- (010) GeS2 surface [Fdd2], 9.4-Å-thick slab: HISS electron affinity (EA) 4.30 eV
- (10-10) Ag3InMg2 surface [P-3m1], 12.2-Å-thick slab: vdW-DF-cx WF 3.47 eV
- (010) Au2Zn3 surface [Fdd2], 13.2-Å-thick slab: r2SCAN mean nearest-neighbour distance 2.634 Å, film thickness (nucleus to nucleus) 11.97 Å, closest atom–atom distance 2.578 Å
- (100) AgAu4Pd4 surface [I4/mmm], 12.7-Å-thick slab: r2SCAN calculated bandgap energy 0.00 eV
- Mg3Cu8Zn [Cm], neutral Cu vacancy (site 2 of 6), 36-atom cell, from the pure elements: PBEsol formation energy 1.20 eV
- Ca3Ni8In [R3m]: PBEsol a-axis length 4.944 Å, c-axis lattice parameter 24.31 Å
- Al2FePd [P4/mmm]: SevenNet-l3i5 (machine-learned potential) atomic volume 13.0 Å3/atom
- (100) LaSiZn surface [I-4m2], 4.2-Å-thick slab: r2SCAN electron affinity (EA) 2.78 eV
- Mo3Se8Ta [Pm], freestanding sheet, layer count 2: r²SCAN+rVV10 cleaving energy 0.42 J/m²
- Mg2CdZnO4 [I-42m], (100) surface, 4.7 Å film: vdW-DF2 electron affinity (EA) 6.29 eV
- gamma-CuMoO4 [P-1]: mBEEF largest single-site spin moment (m_max) 0.691 μB
- (100) Cu2GeMgSe4 surface [I-42m], 14.3-Å-thick slab: PBEsol+D3 E_vac − E_VBM 5.67 eV